First-principles data

Crystal	Space group	System	Functional	Remark	Result
θ-Al2O3	C2/m	Si on Al's site next to interstitial H, charge +1, spin 1/2, on the Al site with 4 O at a mean 1.77 Å, about C1 symmetry, nucleus: O with 1 H at 1.41 Å and 3 Al at 1.80 to 1.94 Å, 1.41 Å from the atom with the most spin	DD-PBE0 on HSE06 geometries	this charge is never the stable one; the sign means little, as η is near 1	¹⁷O quadrupolar coupling constant CQ 0.95 MHz
ZrHfO₄	#7	Hᵢ–Ta_Hf complex, polar orthorhombic phase, Hf and Zr in alternate (001) planes, charge +1, spin 1/2, about C1 symmetry, nucleus: O with 1 Ta at 2.05 Å, 1 Zr at 2.15 Å, 1 Hf at 2.17 Å and 1 H at 2.18 Å, 2.05 Å from the atom with the most spin	r2SCAN on HSE06 geometries	this charge is never the stable one	¹⁷O quadrupolar coupling constant CQ 2.37 MHz; integrated spin magnetization in the atom's Voronoi volume 0.036 electrons
monoclinic HfO2	P21/c	C on O's site next to Sr on Hf's site, charge -1, spin 1/2, on the O site with 3 Hf at a mean 2.08 Å, about C1 symmetry, nucleus: O with 3 Hf at 2.04 to 2.15 Å, 2.71 Å from the atom with the most spin	HSE06	the sign means little, as η is near 1	¹⁷O quadrupolar coupling constant CQ 0.75 MHz; asymmetry of the EFG tensor 0.99
baddeleyite (ZrO₂)	-	point defect Ag_Zr, charge +2, spin 1/2, about C1 symmetry, nucleus: O with 1 Ag at 2.02 Å and 2 Zr at 2.18 to 2.26 Å, 2.63 Å from the atom with the most spin	r2SCAN on HSE06 geometries	a lower, rearranged state exists	¹⁷O quadrupolar coupling constant CQ -10.7 MHz; integrated spin magnetization in the atom's Voronoi volume 0.061 electrons
MgO	-	Vac_O–Ti_Mg complex, charge 0, spin 1, about C4v symmetry, nucleus: O with 6 Mg at 2.10 to 2.11 Å, 4.59 Å from the atom with the most spin, mean of 4 alike	r2SCAN on HSE06 geometries	-	¹⁷O quadrupolar coupling constant CQ -0.16 MHz; integrated spin magnetization in the atom's Voronoi volume -0.004 electrons